DFT results

compound, case, method, remark, result
near-interface Si dangling-bond defect backed by one Si and two O in SiO2 on Si(111), "1.4 Å into the amorphous SiO2 from interface 1, total charge 0, reaction: Si-H → bare Si + H in a nearby bond", HISS, one path at one site in one model; the same calculation in HSE06 missed its lab check, forward barrier 3.72 eV
an O vacancy near the interface of SiO2 on the polar faces of 4H-SiC (model 3), "1.9 Å into the amorphous SiO2 from interface 1, the Si face, (0001), of 4H-SiC against SiO2, total charge 0, reaction: Si-Si + H2 → Si-H + H-Si", RPBE, one path at one site in one model; the reactants have a lower arrangement; not checked against measurements, forward barrier 1.75 eV; reaction energy (final less initial state) -0.53 eV
Ge3≡Ge• dangling bond near the GeO2/Ge(001) interface, "1.5 Å into the Ge from interface 2, total charge 0, reaction: Ge• + NH3 → Ge-NH2 + H", LC-ωPBE, "one path at one site in one model; the bonds that change differ from those named; the released atom ends up bonded, not free; an end point may not be fully relaxed; may include a change elsewhere in the stack; not checked against measurements", forward barrier 0.94 eV; reverse barrier 1.52 eV; reaction energy (final less initial state) -0.58 eV
near-interface O vacancy in the La-doped HfO2/SiO2/Si(001) gate stack, "1.0 Å into the amorphous HfO2 from interface 2, the first interface of SiO2 with HfO2, total charge +1, reaction: H in the O vacancy → the vacancy + H on a nearby anion", r2SCAN meta-GGA, one path at one site in one model; not checked against measurements, forward barrier 1.55 eV; reverse barrier 0.53 eV; reaction energy (final less initial state) 1.03 eV